gaseous Au(OH)⁻, doublet, anion of: hydroxogold by ωB97X-D3(BJ) → Hirshfeld charge on Au -0.51 e, Hirshfeld partial charge of the OH fragment -0.50 e, spin population (Hirshfeld) of the gold atom 0.82, integrated spin density on the OH ligand (Hirshfeld partitioning) 0.18